crystal & case & method & result \\
\hline
clean (110) surface of GaP & reaction Bi (adatom) + P (top layer) → Bi (top layer) + P (adatom) (incorporation of an adatom), surface cell area 1.25 nm² & r2SCAN+rVV10 & mean length of the Bi atom's bonds to the host (as an adatom) 2.88 Å; mean length of the Bi atom's bonds to the host (in the top layer) 2.82 Å \\
bare (0001)-oriented cobalt surface & N atom (bonded to 2 C) of intact adsorbed 1,2,4-triazole, at a coverage of 1.19/nm² & r2SCAN+rVV10 & shortest bond length N-C 1.32 Å; longest bond length N-C 1.35 Å; height above the adsorbate-free surface's top heavy atom 4.4 Å \\